First-principles data

Formula; Symmetry; System; Functional; Energy per atom referenced to the P-1-ordered phase with 80% unlike pairs [meV/atom]
FeCo2NiPd; P-1; P-1 order with 60% unlike pairs; EAM (force field); 4.442